[PBEsol + spin-orbit coupling] rock-salt cadmium(II) telluride (space group Fm-3m, #225): phonon energy below which half of the resistivity at 77 K lies = 5.5 meV